Calculated properties

Calculations on I on Sb's site in Al8SbAs7 (F-43m) (an ordered alloy) with r²SCAN with HSE06 band edges (remark: such peaks were too low in GaN) yield a peak emission energy Eem for hole capture at charge 0 (if radiative) of 1.04 eV.